According to GGA-PBEsol, substitutional niobium on the magnesium site (NbMg) in post-perovskite magnesium metagermanate in Cmcm, orthorhombic (1 in 6) (remark: doubtful: the moment doesn't fit the electron count, so bands are partly filled on this k-mesh) has a total spin magnetic moment of the cell of 1.649 μ_B and a highest spin magnetic moment among all atomic sites of 1.075 μ_B.
At the HSE06 hybrid DFT level, Bi substituting for Mo (11-fold site) in MoAl4 in Cm (1 in 6) shows a N(E) within ~0.4 eV of EF of 0.216 states/eV per atom.
According to DFT-LDA, the (110) face of SrPb2F6 in Immm, orthorhombic (10.1 Å film) (remark: doubtful: it includes the strain energy of another functional's geometry) has a γ_surf of 0.4 J/m².
According to r2SCAN meta-GGA, substitutional gold on the platinum site (AuPt) (9-fold site) in BaPt3As in C2/c, monoclinic (1 in 18) has a N(E) within ~0.4 eV of EF of 0.458 states/eV per atom.
According to rVV10, Sb substituting for Te in VTeSe4 in C2/m (1 in 6) has a N(E) within ~0.4 eV of EF of 0.526 states/eV per atom, a spin polarization near the Fermi level of 59.30 %, a total spin magnetic moment of the cell of 6.217 μ_B and a highest spin magnetic moment among all atomic sites of 1.296 μ_B.
According to GGA-PBEsol, the neutral indium self-interstitial (In_{i}) in Ag5ZnIn in P4/mmm, tetragonal (28-atom cell) has a N(E) within ~0.4 eV of EF of 0.288 states/eV per atom.
At the rVV10 level, the (11-20) face of LiSrP in P6_3/mmc, hexagonal (6.5 Å film) shows a calculated smallest valence-to-conduction band gap at the same k-point of 0.441 eV.
According to HSE06 hybrid DFT, V2O3F3 in P1, triclinic has a calculated energy gap between occupied and unoccupied states of 3.169 eV and a highest spin magnetic moment among all atomic sites of 0.777 μ_B.
According to GGA-PBEsol, the (100) face of EuIr2Si2 in I4/mmm, tetragonal (6.1 Å film) has a work function of 4.2 eV.
At the r2SCAN+D3(BJ)-ATM level, the (110) surface of AgP3O8 in C2/m (4.1 Å film) shows a CBM depth below vacuum of 3.4 eV.
According to GGA-PBEsol, Sb substituting for Ca in CaCu2O3 in Pmmn (1 in 8) has a substitution energy of 4.4 eV.
According to HSEsol, the (110) face of W2Rh3Zn in P4/mmm, tetragonal (5.9 Å film) (remark: doubtful: it includes the strain energy of another functional's geometry) has a γ_surf of 3.1 J/m².
According to DFT-LDA, a neutral sodium vacancy (VNa) (site 2 of 2) in sodium yttrium oxide (NaYO2) in C2/c, monoclinic (32-atom cell) has a total spin magnetic moment of the cell of 0.999 μ_B and a highest spin magnetic moment among all atomic sites of 0.184 μ_B.
According to PET-OMAD-S (machine-learned potential), MgW4Ir5 in P4/mmm, tetragonal has a second-order elastic constant C44 of 172.9 GPa, a Poisson's ratio νH in the Hill approximation of 0.264, a polycrystalline longitudinal sound velocity of 4.872 km/s, a polycrystalline transverse sound velocity of 2.759 km/s and a Debye temperature from elastic constants of 372.1 K.
At the r2SCAN meta-GGA level, TiCuAl in Amm2, orthorhombic shows a unit cell dimension a of 8.066 Å, a b-axis lattice constant of 5.056 Å and a cell length c of 8.534 Å.
At the WC level, a (100) surface slab of Au8Ag3 (about 13 Å thick ({510} on the underlying cubic axes), with Cu for the outermost Au) shows a N(E) within ~0.2 eV of EF of 0.257 states/eV per atom.
At the LDA (VWN) level, a neutral H interstitial in TiCo2Al2 in I4/mmm (25-atom cell) (remark: doubtful) shows a total spin magnetic moment of the cell of 12.64 μ_B.
According to GGA-PBEsol, neutral antisite gold on the copper sublattice (AuCu) in AuCu in Pmma, orthorhombic (32-atom cell, Cu-rich) has an energy of formation of 0.4 eV.
At the BEEF-vdW level, a (110) surface slab of ThAu2In (about 12 Å thick, with Hg for the outermost Au) (remark: doubtful) shows a N(E) within ~0.2 eV of EF of 0.576 states/eV per atom.
At the r2SCAN meta-GGA level, OsRuAl4 in Pmc2_1, orthorhombic shows a N(E) within ~0.4 eV of EF of 0.362 states/eV per atom.
At the GGA-PBEsol level, the (010) face of Sc6SiTe5 in C2/m, monoclinic (6.1 Å film) shows a work function of 3.4 eV.
At the HISS level, a (001) surface slab of MgTaGe (about 14 Å thick (on the ordered crystal's own axes)) shows a N(E) within ~0.2 eV of EF of 0.418 states/eV per atom.
According to AM05, TaMoRh8 in Cmmm, orthorhombic (remark: doubtful: it includes the strain energy of another functional's geometry) has an E_f of -0.1 eV/atom.
At the HISS level, Li6Nb2PO6 in P1 (far pair) (remark: doubtful) shows a calculated max. energy gap near EF of 1.493 eV.
According to r2SCAN meta-GGA, the (110) face of NiBiO4 in I4_1md, tetragonal (9.5 Å film) has an E_vac − E_VBM of 6.9 eV.
According to GGA-PBEsol, a (100) film of CaCo4As2 (about 14 Å thick (on the ordered crystal's own axes), with Sb for the outermost As) has a work function of 4.5 eV.
According to r2SCAN+rVV10, KZnP in P63/mmc has a calculated energy band gap of 1.4 eV.
At the r2SCAN+D3(BJ)-ATM level, the (100) face of Mg2CdZnO4 in I-42m, tetragonal (4.7 Å film) shows an E_vac − E_VBM of 6.1 eV.
According to r2SCAN meta-GGA, Ba2MgPd4Sb3 in P-4m2, tetragonal has a unit cell dimension a of 4.705 Å and a cell length c of 10.85 Å.
According to GGA-PBEsol, Ti6CrMn5 in Cmmm has a magnetization M of 0.1 μB per atom.
At the HSE06 hybrid DFT level, substitutional selenium on the sulfur site (SeS) in Pd3AgS4 in P4_2/m, tetragonal (1 in 16) (remark: doubtful: it includes the strain energy of another functional's geometry) shows a substitution energy of 0.1 eV.
According to rev-vdW-DF2, substitutional selenium on the sulfur site (SeS) (site 1 of 2) in TaS2H in R3m, rhombohedral (1 in 14) has a substitution energy of 0.5 eV.